We ran r2SCAN+rVV10 on (0001)-oriented wurtzite Al0.67Sc0.33N between short-circuited titanium-terminated TiN(111) electrodes (8 cation layers, zigzag-chain ordered alloy, rock-salt TiN lattice-matched to the film, abrupt monodomain, interfacial electrode metal plane at the top interface substituted by Ta, polarization directed toward the top interface) (remark: not checked against measurements; the electrode is strained by up to 5.6%) and found that its top-interface electron Schottky barrier shift with respect to the unmodified interface is -0.23 eV. We ran rev-vdW-DF2 on the band of the bend of OH bonded to two Hf (the 4th highest in wavenumber of 4 such; one mode per cell) at the reacting site after the step O-H* + MoO2Cl2 → O-MoO2Cl* + HCl on hydroxylated monoclinic HfO2(001), with 7.6 bridging OH per nm² (1.1 nm² cell) (remark: not checked against measurements; the product may have lower forms) and found that its out-of-plane IR intensity per cell is 9.1 km/mol. When Si on Se's site in Ge4SeS3 (space group P-1) (an ordered alloy) is calculated with G₀W₀@r2SCAN + r2SCAN+rVV10 relaxation energies (remark: not converged with the cell's size; not checked against measurements), the transition level ε(0/2-) measured from the VBM is 0.74 eV. We ran r2SCAN on a Zn atom (bonded to 4 O; 3.79 Å from the defect) at an O vacancy (charge +2; the missing O was bonded to 1 In and 3 Zn; nearest metals Zn at 2.0 Å, Zn at 2.1 Å, Zn at 2.5 Å, In at 2.8 Å and In at 2.9 Å) in amorphous indium zinc oxide with an atomic In:Zn ratio of 1:2 (remark: such values missed their lab check; a learned potential made the glass; includes a lasting rearrangement of the glass) and found that its C_Q (e²qQ/h) of ⁶⁷Zn is -18.1 MHz and its EFG tensor asymmetry is 0.08. When the Rh(100) slab with a single Pd-for-Rh substitution at 1.8 Å depth is calculated with BEEF-vdW on rescaled rev-vdW-DF2 geometries (remark: the same calculation in rev-vdW-DF2 missed its lab check on pure metals), the substitutional formation energy E_form (Pd supplied by solid palladium, Rh removed to solid rhodium) is 0.37 eV and the energy of segregation from the corresponding site 3.7 Å deep to this site (negative if favorable) is 0.07 eV. We ran r2SCAN+rVV10 on the etch step (*Si)SiCl3 + Cl(g) → *Si• + SiCl4(g) (Cl• breaking the last Si-Si back bond; once the site has reacted with 2 Cl2) on Cl-terminated Si0.5Ge0.5(100)-(2×1) surface with one Cl per dimer atom (site where one silicon atom initially binds three chlorine atoms at 2.05, 2.06 and 2.06 Å and a second silicon at 2.46 Å, in-plane cell area 1.22 nm²) (remark: not checked against measurements; includes the strain of a crowded layer; one random arrangement of the alloy; without the halogen atom's spin-orbit coupling) and found that its initial-state adsorption energy E_ads (negative values indicate binding) is -0.38 eV, its ΔE (separated reactants → separated products) is -3.96 eV and its energy of the adsorbed product state with respect to the separated reactants is -4.29 eV. When the reaction Si-C + HCl → Si-Cl + H-C of one molecule with one Si-C bond in hydrogenated amorphous silicon carbide (SiC:H) with 42% H (modelled as Si40C44H60) (at one 1.89 Å bond picked for a low product, with the attacked Si bonded to 4 C, and the leaving C to 1 H and 3 Si at angles of 84°, 113° and 116° to the bond, with the molecule beside it, before it reacts) is calculated with r2SCAN+rVV10 (remark: the glass is a bond-switching model), the separation between the Si under attack and the departing C is 1.89 angstrom, the internuclear distance r between the attacked silicon and the chlorine of the attacking molecule is 5.85 angstrom, the d(Cl_molecule–H_transferred) is 1.32 angstrom and the distance between the leaving C and the transferred H is 7.05 angstrom. We ran r2SCAN + one-dimensional multiphonon theory with HSE06 coupling on Au on Si's site next to Ga on Si's site in diamond cubic Si (space group Fd-3m) (net spin 1 μB at charge +1 and 2 μB at charge 0) (remark: the spin is unsure; from an extrapolated curve; such values missed their lab check badly, and real capture can be far faster) and found that its direct multiphonon hole capture cross-section at 300 K, charge state 0 is 6.5e-15 cm². We ran PBEsol on randomly distributed I_Mo substitutional defects in molybdenum (space group #229) (c = 6.0/100 per lattice site) and found that its smallest nearest-neighbour separation between iodine atoms is 3.05 angstrom, its shortest I–Mo distance is 2.58 angstrom and its smallest nearest-neighbour separation between molybdenum atoms is 2.57 angstrom. We ran r2SCAN+rVV10 on P21/c monoclinic Hf0.5Zr0.5O2 with cation-site Sc (3.12%) and anion-site H (1.56%) (relaxed lattice parameters and positions (zero stress), one Zr16Hf15ScO63H SQS, no configurational averaging) and found that its mean strain-clamped static permittivity, electronic plus ionic is 18.3, its lowest principal clamped static permittivity ε^S is 15.1, its intermediate principal value of the clamped static dielectric tensor is 19.1 and its highest principal static k value at fixed strain is 20.6. When Ti diffusion by exchange with a vacancy in nickel disilicide (space group #225) (substitutional on the Ni site, paired with V_Ni) is calculated with PBEsol on r2SCAN geometries (remark: the same calculation in r2SCAN missed its lab check; an upper bound), the Ea for diffusion at constant cv is 1.31 eV. We ran RPBE//r2SCAN+rVV10 on the etch step *In + *PH2 + HF(g) → *In-F + PH3(g) (HF turning PH2 into PH3; once the site has reacted with 2 HF) on bare InP(110) (1.47 nm² cell) (remark: not checked against measurements; a better way to the gas may need less) and found that its desorption energy E_des of the volatile product is 0.57 eV. When the band of the antisymmetric C-H stretch of CH3 bonded to O (4 modes per cell) at the reacting site after the step O-Hf(OMe)3* + H2O → O-Hf(OH)(OMe)2* + MeOH (earlier: Hf(OMe)4 monomer binds at O-H and loses OMe as MeOH) on α-cristobalite SiO2(101) with a single-silanol density of 4.9 nm⁻² (1.6 nm² surface cell) is calculated with PBEsol (remark: not checked against measurements; the product may have lower forms; rough, from few k-points), the IR band intensity per simulation cell (sum over both field directions parallel to the surface) is 62 km/mol. When an ordered monolayer of the phosphonic acid C12H27O3P (R-PO(OH)2 → RPO3H* + H*, R = dodecyl, H* on a surface anion) on α-Al2O3 (surface orientation (1-102), no adsorbates) (2.74 molecules/nm², 2 per cell) is calculated with rev-vdW-DF2 (remark: this kind of calculation missed its lab check; such tilts were far too large; protons moved, so the layer isn't quite the equation's product), the average chain tilt angle with respect to the surface normal is 60.5 degrees. We ran PBEsol on the N adatom on the (111) surface of cobalt metal (space group #225) (vicinal (332) face without reconstruction, 11.3 Å terraces separated by close-packed B ledges (triangular microfacets), one N per 7.3 Å of ledge, occupying an hcp hollow at the centre of the terrace and bonding to 3 terrace Co) and found that its height h above the ideal (unrelaxed) terrace is 0.96 angstrom and its d_min(N-Co) is 1.74 angstrom. We ran r2SCAN+rVV10 on ZrO2:Ba (Pca2₁, 6.25% cation-site substitution, 3.12% of O sites vacant for charge balance) (ε = -2% (biaxial), (001) film, Zr30Ba2O62 SQS supercell, uniform P reversal along the tetragonal-mediated path) (remark: not checked against measurements; the tetragonal structure is distorted; the reversed state isn't stable) and found that its kinetic barrier to reach the tetragonal polymorph is 39.1 meV per formula unit. When the reaction P=O + HCl → P(Cl)-OH of one molecule with one P=O bond in borophosphosilicate glass (Si28B6P4O75, B:P:Si = 3:2:14) (2-bond average, typical sites) is calculated with r2SCAN on r2SCAN+rVV10 geometries (remark: barely checked against measurements; the glass is a bond-switching model; probably about 0.2 eV too low, to judge by coupled cluster on molecules; many such bonds gave no path; the molecule may have easier ways to react), the activation energy relative to the molecule's lowest-energy state next to the bond is 1.39 eV. We ran DD-PBE0 on V_O in a-Sn-Zn-O (Sn:Zn = 1:1) (site-averaged) (remark: a learned potential made the glass; not checked against measurements; some of its traps are shallow in r2SCAN, and may ionise in a larger cell) and found that its transition level ε(2+/0) measured down from the CBM is 0.36 eV, its Ec − E(+2/0), both charge states taken after any downhill hop is 0.11 eV and its E_CBM − E(+2/0) with both charge states at the same site is 0.51 eV. When Al on Zr's site next to Ta on Zr's site in monoclinic ZrO2 (space group P21/c) (charge +1, spin 1/2, about C1 symmetry) is calculated with DD-PBE0 on HSE06 geometries (remark: a lower, rearranged state exists), the sum of Al atomic spin populations is -0.01 electrons, the sum of O atomic spin populations is 1.03 electrons, the sum of Ta atomic spin populations is 0.00 electrons and the sum of Zr atomic spin populations is -0.03 electrons. When a C atom (in C14H17Ru; bonded to H, 2 C and Ru, and to Ta of the surface) of reacted Ru(EtCp)2 (split into C14H17Ru (on Ta) and H (on Ta)) on pristine Ta(110) (adsorbate coverage of 0.81 per nm²) is calculated with r2SCAN ΔSCF on r2SCAN+rVV10 geometries (remark: not checked against measurements; other products may be lower), the core-level C 1s binding-energy shift (relative to C bonded to H, 2 C and Ru in gaseous Ru(EtCp)2, the lower in binding energy of 2 such, after adding the adsorbate-free surface's work function) is -0.19 eV, the initial-state part of the C 1s shift (relative to C bonded to H, 2 C and Ru in gaseous Ru(EtCp)2, the lower in binding energy of 2 such, after adding the adsorbate-free surface's work function) is 2.16 eV and the final-state (screening) part of the C 1s shift (relative to C bonded to H, 2 C and Ru in gaseous Ru(EtCp)2, the lower in binding energy of 2 such, after adding the adsorbate-free surface's work function) is -2.35 eV. We ran rev-vdW-DF2 on an ordered monolayer of the carboxylic acid C7H5F9O2 (R-COOH → RCOO* + H*, R = 1H,1H,2H,2H-perfluorohexyl, H* on a surface anion) on unmodified AlN (10-10) surface (2.16 molecules/nm², 1 per cell) and found that its n(gauche) for the tail bonds is 0 per cell, its ⟨N_bonds⟩ (molecule–surface) is 2 per molecule and its mean d(O_mol–Al_surf) is 1.88 angstrom. We ran ωB97M-V//ωB97X-D3(BJ) (ωB97X-V for some structures) on the reactant complex of the gas-phase reaction Ru(cymene) + C6H5OH → RuH(OC6H5)(cymene) (triplet; second reactant: a molecular model of a phenolic hydroxyl; surface modeled: an oxidised carbon mask, or a resist; cymene: p-cymene) (remark: not checked against measurements) and found that its enthalpy relative to the separated reactants at 298 K is -105.0 kJ mol⁻¹. We ran DD-RSH-CAM on a K atom occupying a Ti lattice site in ordered PbZr0.5Ti0.5O3 (space group #160) (remark: this charge state isn't settled) and found that its dNN(K–O) at q = +1 is 2.47 angstrom, its displacement of K from the lattice site in charge state +1 is 0.71 angstrom, its dNN(K–O) at q = -1 is 2.44 angstrom, its displacement of K from the lattice site in charge state -1 is 0.74 angstrom, its dNN(K–O) at q = -3 is 2.23 angstrom and its displacement of K from the lattice site in charge state -3 is 0.21 angstrom. We ran PBEsol ΔSCF on HSE06 geometries on an O atom (bonded to 3 Al at 1.84 to 1.95 Å; 2.7 Å from the defect's centre; 3.2 Å into the amorphous Al2O3 from the interface at the Ga face (0001) of GaN) at an O vacancy (charge +2; 1.1 Å into the amorphous Al2O3 from the interface at the Ga face (0001) of GaN) in a stack of GaN(0001) with an overlayer of Al2O3 (remark: atoms' shifts narrowly missed their lab check; one small model of the interface; the glass has partly ordered; includes a wider rearrangement of the stack) and found that its O 1s BE shift (reference: mean peak position inside the amorphous Al2O3, defect absent) is 0.15 eV, its O 1s initial-state shift with respect to the average binding energy in the interior of the amorphous Al2O3 without the defect is 0.44 eV and its core-hole relaxation contribution to the O 1s chemical shift vs. the defect-free a-Al2O3 interior average is -0.29 eV. We ran r2SCAN with HSE06 band edges on a Pd atom occupying a La lattice site in cubic lanthanum sesquioxide (substitutional 8a site bonded to 6 O, mean bond length at the site 2.45 Å, chemical-potential limit that minimises the formation energy, μ_Pd − μ_Pd(elemental) = -0.51 eV, μ_La − μ_La(elemental) = -7.53 eV) (remark: not checked against measurements) and found that its energy of formation for net charge +2 with the electron chemical potential at the VBM is -0.12 eV, its energy of formation for net charge +1 with the electron chemical potential at the VBM is 0.50 eV, its energy of formation for net charge 0 with the electron chemical potential at the VBM is 2.64 eV, its energy of formation for net charge -1 with the electron chemical potential at the VBM is 4.81 eV, its energy of formation for net charge -2 with the electron chemical potential at the VBM is 7.69 eV and its energy of formation for net charge -3 with the electron chemical potential at the VBM is 10.67 eV. We ran r2SCAN on a freestanding [110]-oriented nanowire, 0.44 nm in diameter, of Os2Al3 (space group #139) (modeled as a periodic Al3Os2 cell of 5 atoms) (remark: partly reconstructed from the ideal cut; magnetic here, unlike the bulk, perhaps spuriously) and found that its largest local magnetic moment on any atom is 0.32 μ_B, its min. on-site moment μ_min (negative if antiparallel to μ_max) is -0.01 μ_B and its net total of the atom-resolved magnetic moments (5-atom cell) is 0.52 μ_B. We ran HSE06 on Hf on Si's site next to P on Si's site in β-Si3N4 (space group P63/m) (in its lowest form at each charge) (remark: not checked against measurements) and found that its relaxation volume of the defect with charge -1, electron chemical potential at the VBM is 12.7 Å^3, its ΔV_rel (q = -1, EF = EC) is 10.5 Å^3, its strain derivative of the defect formation energy, dE_f/dε, for biaxial tension in the (001) plane, q = -1, EF at the VBM is -361 meV/%, its strain derivative of the defect formation energy for uniaxial stress along [100] (tensile strain positive), charge state -1, EF at the VBM, minimum over defect orientations is -356 meV/% and its maximum strain derivative of the defect formation energy over orientations, uniaxial tension along [100], charge state -1, Fermi level at the VBM is 26 meV/%. We ran PBEsol with spin-orbit coupling on 1L AlGaSe3 (α-In2Se3 prototype, bottom→top Se-Al-Se-Ga-Se) (polar form: fourfold metal down, structure: reversed, fourfold metal up, lattice of the polar form) (remark: not checked against measurements) and found that its vacuum-aligned VBM at Γ (upper-side vacuum) is -4.825 eV and its zone-center conduction-band minimum (CBM) measured from the upper-surface vacuum level is -3.693 eV. When Sb diffusion by exchange with a vacancy in TiTaN2 (space group #141) (alloy with ordered site occupancy, diffusing atom at a N lattice site, forming a pair with a missing N atom) is calculated with r2SCAN, the q_Bader(Sb) at the transition state is -0.97 e, the Sb magnetic moment at the saddle point is 0 μ_B, the relaxation volume at the saddle point is 25.2 Å^3, the shortest Sb-Ti interatomic distance at the saddle point is 2.43 angstrom, the shortest Sb-Ta interatomic distance at the saddle point is 2.49 angstrom and the shortest Sb-N interatomic distance at the saddle point is 2.56 angstrom. When the aqueous oxidation of the Si-As bond of SiF3-AsH2 (a cluster model of arsenic-doped silicon) by HO2⁻ (3 more waters included explicitly, 1 mol dm⁻³ etchant, oxidation proceeds stepwise) is calculated with r2SCAN-D4/SMD//B3LYP-D4 (remark: this method missed its lab check; no saddle was found, so a constrained structure stands in for it; in ωB97M-V/SMD it lies below a neighboring minimum, so is no barrier from that side), the first transition-state free energy referenced to the reactants at infinite separation (silicon–oxygen bond formation, 25 °C) is 21.3 kJ mol⁻¹. We ran HSE06 on Os on In's site in bixbyite In2O3 (space group Ia-3) (charge +3, spin 1, on the In site with 6 O at a mean 2.19 Å, about C2 symmetry, nucleus: O with 1 Os at 1.85 Å and 3 In at 2.38 to 2.44 Å, 1.85 Å from the atom with the most spin, mean of 2 alike) and found that its Fermi contact hyperfine coupling a_iso of ¹⁷O is -4.95 MHz, its uniaxial hyperfine constant b of the oxygen-17 nucleus (A∥ = a + 2b) is -9.05 MHz, its ¹⁷O quadrupole coupling constant is -6.07 MHz, its asymmetry parameter of the electric-field-gradient (EFG) tensor is 0.54, its integrated spin magnetization in the atom's Voronoi volume is 0.111 electrons and its net s-electron spin within the atom's projector augmented-wave sphere is 0.002 electrons. When Zn at the coincidence interface of Ir(111) with Ta-terminated WC-type TaN(0001) (one solute atom per 1.02 nm², matched at 16:13 surface cells, rotated by 13.9°, TaN strained by 2.7% and 2.7%) is calculated with r2SCAN (remark: not checked against measurements; an idealized interface, with no sites tried inside the TaN; the host has moments that may be an artifact; the conductor would break within itself first), the free-surface segregation energy in iridium, solute on the Ir fracture surface, referenced to a bulk substitutional site (negative if bound) is -0.80 eV.